crystal & space group & system & functional & result & experimental value \\
\hline
cubic indium nitride & - & neutral vacancy on the indium sublattice, calculated in a cell of 32 atoms & DFT (PBEsol) & mean outward shift of the defect site's first shell of neighbours 0.235 Å; largest shift of a host atom 0.235 Å & - \\
Lu2CdS4 & I41/amd & neutral S vacancy, 28-atom cell, from the pure elements & DFT (PBEsol) & formation energy 3.46 eV & - \\
CsYZnTe3 & Cmcm & - & PET-MAD-S 1.6 (machine-learned potential) & formation energy -1.35 eV/atom & - \\
ZrTaC2 & R-3m & (10-10) surface plane, slab thickness = 5.6 Å & DFT (PBEsol) & surface energy 3.87 J/m2 & - \\
wurtzite AlAs & P63mc & Ge substituting for Al, 1 in 18 & HSE06 hybrid DFT & calculated widest gap near the Fermi level 0.882 eV; calculated gap between filled and empty levels 0.000 eV; largest spin moment on one atom 0.141 μB & undoped AlAs (cubic, F-43m): band gap = 2.16 eV (indirect) \\
InGaN2 & P3m1 & neutral vacancy on the nitrogen sublattice (site 2 of 6), calculated in a cell of 36 atoms & DFT (PBEsol) & mean outward shift of the defect site's first shell of neighbours -0.064 Å; largest shift of a host atom 0.196 Å & - \\
TiTaO4 & Cmmm & - & DFT (PBEsol) & lattice constant a 6.619 Å; lattice constant b 6.747 Å; lattice constant c 2.984 Å; density 7.298 g/cm³; mean distance to the nearest neighbour 1.997 Å; mean distance from Ta to its 6 nearest neighbours 2.012 Å & - \\
Ba2YCu3O8 & P4/mmm & lanthanum substitutional on barium, substituted fraction x = 1/4 & SevenNet-0 (machine-learned potential) & substitution energy -3.46 eV & - \\